First-principles data

HSE06 ΔSCF on r2SCAN+rVV10 geometries gives an Al atom (bonded to 3 C, and to F of the surface) of intact adsorbed AlMe3 on AlN(0001) surface with three F atoms per four surface Al atoms (surface coverage 1.00 nm⁻²) (remark: not checked against measurements; the slab has an unscreened polarization field; a bond of the surface opens) a core-level shift (CLS) of Al 2p3/2 relative to aluminum coordinated to 3 C in the free AlMe3 molecule of 1.52 eV.